First-principles data

Crystal & Symmetry & Case & Method & Remark & Result \\
\hline
Hf0.5Zr0.5O2, antipolar o-phase (Pbca), Ca on 3.12% of cation sites, 1.56% of O sites vacant for charge compensation and another 1.56% of O sites vacant without compensation & - & zero pressure, one Zr16Hf15CaO62 SQS & DFT-r2SCAN & not checked against measurements & energy relative to the polar Pca21 phase -11.2 meV per formula unit \\
spinel nickel cobalt sulphide & - & structure optimized with r2SCAN & LAK + Boltzmann transport with a constant mean free path & the same calculation in r2SCAN missed its lab check & apparent carrier density from the size of the mean Hall coefficient at 295 K 1.35 ×10²² cm⁻³; Hall mobility at 295 K per nm of mean free path 2.28 cm²/(V s) \\
unmodified molybdenum (110) & - & ordered monolayer of the phosphonic acid C11H25O4P (R-PO(OH)2 → RPO3H* + ½ H2, R = 11-hydroxyundecyl), 1-molecule cell, 4.77 molecules/nm² & rev-vdW-DF2 & this kind of calculation missed its lab check; such changes were mostly too negative & change in work function on coating -2.33 eV \\
atomic bromine overlayer on the silicon-terminated (210) face of TiSi (unit cell with b < c < a) & - & 0.97 nm² surface supercell & rev-vdW-DF2 & at best metastable in rev-vdW-DF2; lies above a mixture of thinner and denser layers in rev-vdW-DF2 & work function (11.3 per nm²) 5.70 eV; mean Bader charge per adsorbate (11.3 per nm²) -0.42 e \\
a-SiO2 with a surface OH coverage of 4.1 per nm² & - & reaction O-H* + PH3 → O-PH2* + H2, cell footprint 1.45 nm², gas pressure set to 10 Pa & transition-state theory on rev-vdW-DF2//r²SCAN+rVV10 & this method missed its lab check on sticking probabilities; one patch of a glass that a learned potential made; the slab has a lower form & log10 of the net rate per site in s⁻¹, ignoring competing reactions (150 °C) -27.0; log10 of the net rate per site in s⁻¹, ignoring competing reactions (250 °C) -21.8; log10 of the net rate per site in s⁻¹, ignoring competing reactions (350 °C) -18.1; log10 of the net rate per site in s⁻¹, ignoring competing reactions (450 °C) -15.5 \\
gaseous SiBr3 & - & name: tribromosilyl radical & ωB97X-D3(BJ) & - & Si-Br distance (center to ligand) 2.202 Å; smallest Br-Si-Br angle 109 degrees; largest Br-Si-Br angle 110 degrees \\
breakup of free TeH(NCO)⁺ into the NCO⁺ fragment ion and its neutral partner TeH & - & - & ωB97M-V//ωB97X-D3(BJ) & not checked against measurements & dissociation energy at 0 K 5.29 eV \\
Nb (single atom) / free-standing pristine 1L InSe & - & at the saddle point for penetration through the sheet & r²SCAN+rVV10 & the highest hop lies on one face, not in the crossing & distance from the sheet's mid-plane 3.50 Å; Bader charge of Nb 1.21 e; Hirshfeld moment of Nb 1.26 μB; net spin moment 1 μB; shortest Nb-Se distance 2.49 Å; shortest Nb-In distance 2.71 Å \\
bare Cu(111) slab & - & tetrakis(dimethylamido)hafnium adsorbed on a full inhibitor layer of methanesulfonic acid (bound by MeSO3H → CH3SO3* + ½ H2; 5.4 per nm²), 1.48 nm² surface unit cell & rev-vdW-DF2//r²SCAN+rVV10 & not checked against measurements; the reference layer relaxed to a lower form & molecular adsorption energy (negative if bound) -0.54 eV \\
Si(100)-2×1:H, with a single H on every dimer atom & - & reaction Si-H* + MoCl5 → Si-Cl* + MoHCl4, cell footprint 1.18 nm², gas pressure set to 10 Pa & transition-state theory on optB88-vdW//r²SCAN+rVV10 & r2SCAN+rVV10 missed its lab check on sticking probabilities & log10 of the net rate per site in s⁻¹, ignoring competing reactions (150 °C) 0.9; log10 of the net rate per site in s⁻¹, ignoring competing reactions (250 °C) 0.6; log10 of the net rate per site in s⁻¹, ignoring competing reactions (350 °C) 0.5; log10 of the net rate per site in s⁻¹, ignoring competing reactions (450 °C) 0.3 \\
PH3 adsorbed on OH-terminated amorphous Al2O3 (7.2 OH nm⁻²) & - & molecular adsorption, coverage 0.90 nm⁻² & ωB97M-V//r²SCAN+rVV10 & not checked against measurements; one small patch, and a learned potential made the glass; the surface is metastable, as it has a lower form & adsorption energy (negative if bound) -0.49 eV \\
gas-phase dissociative electron attachment e⁻ + Hf(OiPr)3 → Hf(OiPr)2 + OiPr⁻ & - & - & PBE0-D3(BJ)//ωB97X-D3(BJ) & not checked against measurements & thermochemical threshold energy at 0 K 3.31 eV \\
beta-trisilicon tetranitride & #176 & N-site O next to Si-site C (O_N–C_Si), charge +1, Cs symmetry, atom: the defect's C, with 3 N as neighbours & DFT-r2SCAN & - & single-atom (Einstein) wavenumber (stiffest axis, with all other atoms held) 1097 cm-1; single-atom (Einstein) wavenumber (middle axis, with all other atoms held) 1029 cm-1; single-atom (Einstein) wavenumber (softest axis, with all other atoms held) 674 cm-1 \\
rocksalt magnesium monoxide & - & Mg-site Hf (Hf_Mg), lowest-energy configuration for each charge state & DD-r²SCAN & the supercell may bias an open shell's anisotropy; not checked against measurements & slope of the formation energy with tensile biaxial strain in the (001) plane (charge +1, Fermi level at the valence band top, minimum over orientations) -172 meV/%; slope of the formation energy with tensile biaxial strain in the (001) plane (charge +1, Fermi level at the valence band top, maximum over orientations) -121 meV/%; slope of the formation energy with tensile strain under uniaxial stress along [110] (charge +1, Fermi level at the valence band top, minimum over orientations) -80 meV/%; slope of the formation energy with tensile strain under uniaxial stress along [110] (charge +1, Fermi level at the valence band top, maximum over orientations) -57 meV/% \\
dissociation of TaClBr4⁻ into TaBr4⁻ and Cl in the gas phase & - & - & ωB97M-V//ωB97X-D3(BJ) & not checked against measurements; far from the other functionals & dissociation energy at 0 K 4.15 eV \\
organosilicate glass (SiCOH) with one methyl group to three Si (modelled as Si30C10O55H30) & - & reaction Si-CH3 + NH3 → Si-NH2 + CH4 of one molecule with one Si-CH3 bond, at one 1.83 Å bond picked as typical, with the attacked Si bonded to 3 O and 1 C, and the leaving C to 3 H and 1 Si at angles of 109°, 111° and 112° to the bond & PBE0-D3(BJ) on r²SCAN+rVV10 geometries & not checked against measurements; the glass is a bond-switching model & energy of the molecule beside the bond before it reacts (relative to the free gas and the empty glass) -0.39 eV \\
unsupported 6-cation-layer ZrO2 (010) slab cleaved from the monoclinic P21/c phase & - & uncapped, biaxial strain: +3% & r²SCAN+rVV10 & this method missed its lab check & change from the bulk in the spacing between cation layers 1 and 2 (counted from the surface, mean of both faces) -6.3 %; change from the bulk in the spacing between cation layers 2 and 3 (counted from the surface, mean of both faces) 5.1 %; change from the bulk in the spacing between cation layers 3 and 4 (counted from the surface, mean of both faces) 0.7 % \\
the gas-phase dissociative ionization e⁻ + ZnH(OtBu) → ZnH⁺ + OtBu + 2 e⁻ & - & - & PBE0-D3(BJ)//ωB97X-D3(BJ) & not checked against measurements & thermochemical threshold energy at 0 K 11.55 eV \\
amorphous HfO2 on amorphous InGaZnO4 & - & O atom (bonded to 1 H at 0.97 Å, 1 Ga at 2.04 Å and 1 Hf at 2.27 Å; bonded to the added H; 0.4 Å into the amorphous InGaZnO4 from the interface) at interstitial H (charge +1; 0.5 Å into the amorphous HfO2 from the interface) in a stack & r²SCAN ΔSCF on HSE06 geometries & atoms' shifts narrowly missed their lab check; one small model of the interface & core-level O 1s binding-energy shift (relative to the same atom without the defect) 2.47 eV \\
gas-phase reaction Al(OH)3 → Al(OH)2 + OH & - & - & r²SCAN-D4//PBE0-D3(BJ) & not checked against measurements & bond dissociation enthalpy at 298 K 516.2 kJ/mol \\
a-TiO2 with a surface OH coverage of 4.1 per nm² & - & HfI4 adsorbed, 1.46 nm² surface unit cell & optB88-vdW//r²SCAN+rVV10 & not checked against measurements; one patch of a glass that a learned potential made & molecular adsorption energy (negative if bound) -2.10 eV \\
isolated neutral Si–Ir atom pair & - & lowest-energy state found, zero impact parameter, as a function of c.m. collision energy & scalar-relativistic MP2 & not checked against measurements; lacks spin-orbit coupling, which matters here & distance of closest approach (at 1 eV) 1.592 Å; distance of closest approach (at 3 eV) 1.546 Å; distance of closest approach (at 10 eV) 1.435 Å; distance of closest approach (at 30 eV) 1.265 Å; distance of closest approach (at 100 eV) 1.033 Å; distance of closest approach (at 300 eV) 0.804 Å \\
amorphous mixed oxide of indium, gallium and zinc in the atomic proportions 1:1:4 & - & O atom (neighbours Ga at 1.85 Å (which has 4 O), Zn at 1.93 Å (3 O), Zn at 2.23 Å (4 O), In at 2.37 Å (5 O); 3.3 Å from the defect) at an O vacancy (charge +1; the missing O was bonded to 4 Zn; nearest metals Zn at 1.9 Å, Zn at 1.9 Å, Zn at 2.7 Å, Zn at 2.7 Å and Zn at 3.4 Å) & HSE06 on r²SCAN geometries & a learned potential made the glass; it may ionize in a larger cell; this form is never the stable one in HSE06 & net s spin on the atom (in its PAW sphere) 0.004 electrons; net p spin on the atom (in its PAW sphere) 0.038 electrons \\
complexation reaction [Al(C3H2O4)(H2O)4]⁺ + C3H2O4²⁻ → [Al(C3H2O4)2(H2O)2]⁻ + 2 H2O in water & - & ligand, in any protonation state: malonate & r²SCAN-D4/SMD//B3LYP-D4 with no outer waters & the same calculation in ωB97M-V/SMD missed its lab check; the method's mean absolute error on like measurements is 8.8 log units & log10 of the binding constant at 25 °C 19.6 \\
amorphous InGaZnO4 (cooled at 270 K/ps) & - & Zn atom (bonded to 4 O; 3.87 Å from the defect) at an O vacancy holding one H (charge -1; as H on metal; the missing O was bonded to 1 In, 1 Ga and 2 Zn; nearest metals Zn at 1.8 Å, In at 2.0 Å, Ga at 2.2 Å, Zn at 2.3 Å and In at 3.4 Å) & DFT-r2SCAN & not checked against measurements; a learned potential made the glass; it may ionize in a larger cell; metals trap two of the electrons, and in HSE06 such forms are almost never as stable as charge +1; includes a lasting rearrangement of the glass; without the cell's charged background, about 0.2 eV higher per unit of positive charge; with the core hole its sign may differ & initial-state Zn 1s binding-energy shift (relative to its element's mean in the defect-free film) -0.51 eV; initial-state Zn 1s binding-energy shift (relative to the same atom without the defect) -0.06 eV \\
pristine monoclinic HfO2(-111) & - & Mo atom (in F5Mo; bonded to 5 F, and to 2 O of the surface) of reacted MoF6 (split into F5Mo (on Hf and O) and F (on Hf)), adsorbed at a surface density of 0.76 × 10¹⁴ per cm² & r²SCAN+rVV10 & other products may be lower & shortest bond length Mo-F 1.83 Å; longest bond length Mo-F 2.06 Å; shortest bond length Mo-O (to the surface) 1.80 Å; longest bond length Mo-O (to the surface) 2.25 Å; height above the adsorbate-free surface's top heavy atom 1.5 Å \\
Mo2C & Pbcn & W migration by the interstitial mechanism, axes a < c < b & DFT-r2SCAN & - & Bader charge of W (at the transition state) 0.38 e; magnetic moment of W (at the transition state) 0.0 μB; relaxation volume (at the transition state) 20.0 Å³; shortest W-C distance (at the transition state) 2.18 Å; shortest W-Mo distance (at the transition state) 2.35 Å \\
substitutional Sb at a site 2.2 Å below the Ta(110) surface & - & - & rev-vdW-DF2 & this method missed its lab check on pure metals & substitution energy (Sb taken from gaseous SbH3 minus 3/2 H2, Ta returned to solid Ta) -1.12 eV; segregation energy (from the like site 4.6 Å deep, negative if this site is favored) 0.54 eV \\
an adlayer of atomic N on Al-terminated NiAl(100) & - & 1.0 nm² cell & optB88-vdW//rev-vdW-DF2 & not checked against measurements & mean formation energy per adsorbate (1.0 per nm², against N2(g)) -1.58 eV; mean formation energy per adsorbate (4.0 per nm², against N2(g)) -1.64 eV \\
amorphous mixed oxide of indium, gallium and zinc in the atomic proportions 3:1:2 & - & In atom (bonded to 6 O; 2.36 Å from the defect) at an O vacancy holding one H (charge -1; as H on metal; the missing O was bonded to 2 In, 1 Ga and 1 Zn; nearest metals Zn at 1.9 Å, Ga at 2.0 Å, In at 2.1 Å, In at 2.4 Å and Ga at 3.4 Å) & HSE06 on r²SCAN geometries & such values missed their lab check, which had only other elements; a learned potential made the glass; it may ionize in a larger cell; metals trap two of the electrons, and in HSE06 such forms are almost never as stable as charge +1 & quadrupole coupling C_Q of ¹¹⁵In 196 MHz \\
Ru(0001), with a quarter layer of O in hcp hollows (2×2) & - & Cl atom (in C3H7ClSi; bonded to Si, and to Ru of the surface) of reacted Si(nPr)Cl3 (split into C3H7ClSi (on O and Ru) and 2 × Cl (on Ru)), coverage 0.99 per nm² & r²SCAN on r²SCAN+rVV10 geometries & other products may be lower & Bader charge of Cl (ground state) -0.66 e; Bader charge of Cl (with the core hole, counting its charge) -0.06 e; adsorbate's gain of Bader electrons with the core hole (which overstates the charge transfer) 0.65 \\
tetragonal (P4mm) PbTiO3(001) sandwiched between RuO2-terminated SrRuO3(001) electrodes under short-circuit conditions & - & monodomain ferroelectric of 17 cation planes with PbO terminations, biaxially strained by -1%, cubic-perovskite-type SrRuO3 epitaxially strained to it, atomically sharp interfaces, planes counted from the interface with negative bound polarization charge & r²SCAN+rVV10 & not checked against measurements & density of states at the Fermi level in cation plane 13 4.9e-05 per eV per cation; density of states at the Fermi level in cation plane 14 0.0014 per eV per cation; density of states at the Fermi level in cation plane 15 0.0027 per eV per cation; density of states at the Fermi level in cation plane 16 0.034 per eV per cation; density of states at the Fermi level in cation plane 17 0.12 per eV per cation \\